When Sc3FeGa3Sn2 (P-62m) is calculated with DFT (r2SCAN), the magnetization M is 0.00 μ_B/atom.